Simulation summary

Formula  Symmetry  Functional  Remark  Directionally averaged hole effective mass (harmonic mean) [m0]
NaAg2GaCl6  R3  PBEsol  doubtful  2.944